DFT results

Q: What does HSE06 give for a neutral Ni-on-Ag antisite in Ni2AgAl3 (space group P4/mmm) (24-atom cell, from the pure elements) (remark: doubtful: it includes the strain energy of another functional's geometry)?
A: The formation energy is -0.63 eV.

Task: estimate the OFR2 result for a Si(C)^0 center (next to 1 Mo and 5 Ti) in Ti6Mo2SiC3 (space group C2, No. 5) (24-atom cell, from the pure elements) (remark: doubtful: it includes the strain energy of another functional's geometry).
Answer: formation energy 2.03 eV

Task: estimate the PBEsol result for a V(Rh)^0 center in Ca2RhAgN (space group P4/mmm, No. 123) (30-atom cell, from the pure elements).
Answer: formation energy 2.46 eV

Q: What does r2SCAN-L give for a V(Ti)^0 center in TiCoPdGa (space group I-4m2, No. 119) (32-atom cell, from the pure elements) (remark: doubtful: it includes the strain energy of another functional's geometry)?
A: The formation energy is 2.13 eV.

Q: What does PBEsol give for a neutral H interstitial in BaOsBiO6 (space group P312) (27-atom cell, from the pure elements)?
A: The formation energy is 1.08 eV.

Q: What does PBEsol give for a Sc(i)^0 center in Sc5Sb4Se (space group Immm, No. 71) (30-atom cell, from the pure elements)?
A: The formation energy is 2.73 eV.

Q: What does mBEEF give for a V(Y)^0 center (next to 3 Al, 1 Ga and 7 Y) in Y8GaAl2 (space group P-1, No. 2) (33-atom cell, from the pure elements) (remark: doubtful: it includes the strain energy of another functional's geometry)?
A: The formation energy is 1.06 eV.

Q: What does optB88-vdW give for a V(In)^0 center in MgLaZnIn2 (space group I-4m2, No. 119) (25-atom cell, from the pure elements) (remark: doubtful: it includes the strain energy of another functional's geometry)?
A: The formation energy is 0.61 eV.

Task: estimate the r2SCAN result for a V(Ca)^0 center (next to 7 Cu) in Ca4Cu3Al (space group Pmm2, No. 25) (32-atom cell, from the pure elements).
Answer: formation energy 1.91 eV

Q: What does PET-MAD-S 1.6 (machine-learned potential) give for a neutral Ti-on-Te antisite (next to 3 Hf) in a sheet of Hf2TiTe6 (27-atom cell, from the pure elements)?
A: The formation energy is 3.78 eV.

Q: What does SG4 give for a neutral Mo vacancy (8-fold site) in WMoSTe3 (space group Pm) (24-atom cell, from the pure elements) (remark: doubtful: it includes the strain energy of another functional's geometry)?
A: The formation energy is 2.70 eV.

Q: What does LDA give for a neutral Cd vacancy (site 4 of 6) in Cd6HgS6Se (space group R3m) (42-atom cell, from the pure elements) (remark: doubtful: it includes the strain energy of another functional's geometry)?
A: The formation energy is 4.17 eV.